* SrGe2 (space group P-3m1): DFT-r2SCAN phonon-limited resistivity at 300 K along the most conductive direction (r2SCAN, with any spin-orbit correction) 44.54 uOhm cm